Simulation summary

The reaction O-H* + Si(nPr)Cl3 → O-Si(nPr)Cl2* + HCl (Si(nPr)Cl3 = trichloro(propyl)silane) on amorphous Al2O3 with 7.2 OH/nm² (1.11 nm² supercell) was studied in HSE06-D3(BJ)//r2SCAN+rVV10 (remark: r2SCAN+rVV10 missed its lab check on barriers; a lower path may exist; an adduct forms first, over the path's highest saddle; one patch of a glass that a learned potential made; the slab has a lower form), where its transition-state energy of an earlier step on adsorption (relative to the separated reactants) equals -0.66 eV.